First-principles data

Compound	System	Method	Remark	k_H/k_D for the forward reaction at 125 °C	k_H/k_D for the forward reaction at 400 °C	Deuterium kinetic isotope effect (k_H/k_D) for the backward reaction at 125 °C	Deuterium kinetic isotope effect (k_H/k_D) for the backward reaction at 400 °C
SiO2/Si(110)	Si dangling bond (backed by three Si, a centre of the Pb family) near the interface, 0.8 Å into the Si from interface 2, total charge 0, reaction: Si• + H2 → Si-H + H	r²SCAN + harmonic transition-state theory	one path at one site in one model; the released atom ends up bonded, not free; only H's modes are counted; no tunnelling; the same calculation in HSE06 missed its lab check	4.3	2.8	3.3	2.1
a Si dangling bond (backed by three Si) near the interface of SiO2 on Si0.75Ge0.25(001) strained to Si	0.8 Å into the Si0.75Ge0.25 from interface 2, total charge 0, reaction: Si• + HCl → Si-Cl + H	r²SCAN + harmonic transition-state theory	one path at one site in one model; the released atom ends up bonded, not free; only H's modes are counted; no tunnelling; not checked against measurements	3.3	2.1	2.2	1.7